Ti₃Zn [Pm3̄n] by r²SCAN+D3(BJ)-ATM → average DOS within approximately ±0.2 eV of the Fermi level 0.955 states/eV per atom